{"compound": "BiITe on SnSe2", "method": "HSE06 with a spin-orbit shift", "calculated Eg(SnSe2) [eV]": 1.452, "calculated Eg(BiITe) [eV]": 0.974}
{"compound": "TeO2 on BiITe", "method": "HSE06 with a spin-orbit shift", "calculated Eg(BiITe) [eV]": 0.974, "calculated Eg(TeO2) [eV]": 3.665}
{"compound": "Bi2Te2Se/HfNI heterobilayer", "method": "HSE06 with a spin-orbit shift", "remark": "unreliable, as it has next to no gap", "calculated Eg(HfNI) [eV]": 1.367, "calculated Eg(Bi2Te2Se) [eV]": 0.506}
{"compound": "GaS on PbBi2Te4", "method": "HSE06 with a spin-orbit shift", "calculated Eg(PbBi2Te4) [eV]": 0.449, "calculated Eg(GaS) [eV]": 3.297}